{"formula": "trigonal KSeO₃F", "sg": "P-3m1", "xc": "DFT (r2SCAN)", "me* [m_e]": 0.80}
{"formula": "monoclinic In₂NbBr₄Cl₂", "sg": "C2/m", "xc": "r2SCAN+rVV10", "me* [m_e]": 2.20}
{"formula": "C15H18O2S", "sg": "P21", "xc": "r2SCAN+rVV10", "me* [m_e]": 2.20}
{"formula": "rhombohedral Ba₄SrSn₅O₁₅", "sg": "R-3m", "xc": "DFT (r2SCAN)", "me* [m_e]": 0.21}
{"formula": "tetragonal ZnNiTiO₄", "sg": "P4₁22", "xc": "r2SCAN+U", "me* [m_e]": 2.10}
{"formula": "orthorhombic ZnBeTe₂", "sg": "Pna2₁", "xc": "r2SCAN+rVV10", "me* [m_e]": 0.47}
{"formula": "monoclinic Hf₂ZrSe₆", "sg": "C2/m", "xc": "r2SCAN+rVV10", "me* [m_e]": 0.44}
{"formula": "GdBi2O4I", "sg": "P4/mmm", "xc": "DFT (r2SCAN)", "me* [m_e]": 0.24}